The reaction O-H* + SiH3(NiPr2) → O-SiH2(NiPr2)* + H2 (first ligand exchange) on amorphous SiO2 with 4.1 OH per nm² (1.45 nm² cell) was studied in rev-vdW-DF2//r2SCAN+rVV10 (remark: r2SCAN+rVV10 missed its lab check on barriers; one patch of a glass that a learned potential made), where its activation barrier (from the adsorbed state) equals 1.53 eV.